DFT results

compound; symmetry; case; theory; remark; result
surface step H2* + Cl* → HCl* + H* on an Ir(111) slab carrying 7.8 preadsorbed Cl atoms per nm²; -; cell cross-section 1.03 nm^2; rev-vdW-DF2; "this method missed its lab check on clean surfaces' barriers; the layer rearranges into a higher form than its reference, and a lower one may exist; the search may have missed a lower arrangement of the layer; it binds differently on the clean surface; the clean surface's value is doubtful"; ΔETS relative to the clean surface (gas-phase reference for both) 0.88 eV
a stack of MoSe2, MoSe2 and WSe2 (bottom to top) in AbA BcB CaC stacking; -; sites lettered from the bottom, anions in capitals, strained to a common lattice; optB86b-vdW; "not checked against measurements; sensitive to the choice of valence shells"; binding energy per pair of adjacent layers 24.89 meV/Å^2
In–Sb bond oxidation in In(OH)2(H2O)-SbH2 (InSb cluster model) by aqueous H2O2; -; with 3 extra water molecules treated explicitly, 1 mol L⁻¹ etchant, oxidation via a multistep mechanism; ωB97M-V/C-PCM//B3LYP-D4; "this method missed its lab check; the change with temperature is unreliable; probably too high, as this functional overestimates saddles with a long O-O bond; the metal has fewer neighbors than in many solids, so may react far more easily than its film; the metal may hold too few waters; ωB97M-V's barriers on metals are below measured ones"; decadic logarithm of the Eyring–Polanyi rate per bond in s⁻¹ at 80 °C with etchant at 1 mol dm⁻³ -2.6
amorphous In-Zn oxide (In:Zn = 1:3); -; O atom (neighbours Zn at 1.95 Å (which has 4 O), In at 2.09 Å (5 O), In at 2.16 Å (6 O), In at 2.32 Å (6 O)), defect-free, quenched sample 7; LAK ΔSCF on r2SCAN geometries; "not checked against measurements; a learned potential made the glass"; ΔEB(O 1s) with respect to the pristine-film O average 0.21 eV
HfSiO4; I41/amd; Zn on Hf's site, charge -1, spin 1/2, about Cs symmetry, nucleus: Hf with 8 O at 2.08 to 2.30 Å, 2.16 Å from the atom with the most spin; HSE; "this charge is never the stable one; the isotropic part lacks core polarization"; "Hf-177 isotropic HFCC -15.0 MHz; dipolar ¹⁷⁷Hf hyperfine coupling constant T (A∥ = a_iso + 2T) -0.38 MHz"
Ga-Zn-O in the amorphous phase (Ga:Zn at. ratio 1:2); -; "Ga atom (neighbours O at 1.89, 1.91, 1.95, 1.98 and 1.99 Å; nearest metal Zn at 2.76 Å; 4.26 Å from the defect) at an O vacancy holding one H (charge 0; as H on metal; the missing O was bonded to 1 Ga and 3 Zn; nearest metals Ga at 2.0 Å, Zn at 2.0 Å, Zn at 2.3 Å, Zn at 2.4 Å and Ga at 3.6 Å)"; HSE06 on r2SCAN geometries; "not checked against measurements; a learned potential made the glass; this method's Ga and In couplings were 30 to 70% too small in two measured radicals; the isotropic part lacks core polarization; this form is never the stable one in HSE06"; "a_iso for ⁶⁹Ga 31.4 MHz; ⁶⁹Ga principal hyperfine coupling (smallest in magnitude) 29.8 MHz; intermediate-magnitude principal value of the ⁶⁹Ga hyperfine tensor 30.1 MHz; ⁶⁹Ga hyperfine principal value (largest in magnitude) 34.2 MHz"
monoclinic ZrO2; P21/c; Ta on Zr's site next to a vacancy of O, charge -1, on the O site with 4 Zr at 2.15 to 2.27 Å, atom: Zr with 6 O at 2.11 to 2.23 Å, 2.1 Å from the defect; r2SCAN ΔSCF; "such values missed their lab check, which had only other elements; less sure, as charge may have moved towards the hole"; "change in zirconium 3d binding energy from its perfect-crystal value -1.75 eV; screening contribution to the Zr 3d binding-energy shift with respect to the pristine crystal -1.06 eV"
amorphous In-Ga-Zn oxide (In:Ga:Zn = 1:2:1); -; "O atom (bonded to 1 In, 2 Ga and 1 Zn; to 1 In and 2 Ga without the defect; 2.90 Å from the defect) at interstitial H (charge -1; as a hydroxyl; nearest metals Zn at 2.3 Å, Zn at 2.4 Å, Zn at 2.6 Å, Ga at 2.8 Å and Ga at 3.5 Å)"; LAK on r2SCAN geometries; "such values missed their lab check; a learned potential made the glass; metals trap two of the electrons, and in HSE06 such forms are almost never as stable as charge +1; includes a lasting rearrangement of the glass"; ¹⁷O NMR quadrupolar coupling parameter C_Q -2.86 MHz
Br/Si(100)-(2×1) (two Br per dimer, one on each atom); -; one impact of a neutral 25 eV Kr atom, normal incidence at 0 K, aimed 0.1 Å off the highest Si, the path missing an Br 2.1 Å above the top by 0.77 Å and a top-level Si by 0.10 Å, z measured downward from the host's highest atom, negative above it; r2SCAN molecular dynamics; one trajectory, not a mean; "depth coordinate of the projectile at time 1.3 fs -6.00 Å; depth coordinate of the projectile at time 9.8 fs -5.35 Å; depth coordinate of the projectile at time 18.4 fs -4.70 Å; depth coordinate of the projectile at time 27.3 fs -4.06 Å; depth coordinate of the projectile at time 38.4 fs -3.45 Å; depth coordinate of the projectile at time 41.3 fs -3.34 Å"
single Na atom adsorbed on clean InP(110); -; -; rev-vdW-DF2; the same calculation in r2SCAN+rVV10 missed its lab check on metal adatoms; adatom binding energy relative to the free atom (negative = bound) -1.545 eV
α-cristobalite SiO2(101) with a single-silanol density of 4.9 nm⁻²; -; "loss peak (mostly the O-H stretch of weakly hydrogen-bonded OH bonded to Si; the higher in wavenumber of 2 such) in the infrared difference spectrum (after less before, reacting groups only, field normal to the surface, 20 cm-1 line width) of the step O-H* + SiPh(OMe)3 → O-SiPh(OMe)2* + MeOH, supercell cross-section 1.6 nm²"; r2SCAN+rVV10; "such values missed their lab check in r2SCAN+rVV10; the product may have lower forms"; harm. freq. 3772 cm⁻¹
the aqueous cleavage of the Si-O bond of Si(SiH3)3-OH (a cluster model of silicon) by acid hydrolysis with H3O⁺; -; 3 further explicit waters, etchant at 1 mol/L, associative path; ωB97M-V/SMD//B3LYP-D4; "this method missed its lab check; rough, as its top isn't a saddle; probably too high, as the hydronium must stay beside the bond"; "Gibbs energy of activation at 25 °C taken as the largest increase from the reactants or any preceding minimum 70.3 kJ/mol; decadic logarithm of the Eyring–Polanyi rate per bond in s⁻¹ at 25 °C with etchant at 1 mol dm⁻³ 0.5; log k2 (Eyring, per bond, k2 in M⁻¹ s⁻¹, 25 °C, infinite dilution) 0.5"